Computed values

formula, symmetry, case, theory, migration energy for vacancy-mediated N diffusion along the most favorable pathway [eV]
Zr2GaN, P63/mmc, "ion: N, by: vacancy, directions: 1", "r2SCAN (on a learned potential's structures, which DFT didn't relax again where its forces were small, with any size correction from that potential's own relaxations)", 2.74